{"compound": "Ca5Tl4Sn", "space_group": "No. 123", "method": "r²SCAN", "density of states within about 0.2 eV of the Fermi level [states/eV per atom]": 0.478}
{"compound": "MgScPt4Ga2", "space_group": "No. 38", "system": "keeping the MgScPt4Si2 lattice", "method": "r²SCAN", "density of states within about 0.2 eV of the Fermi level [states/eV per atom]": 0.309}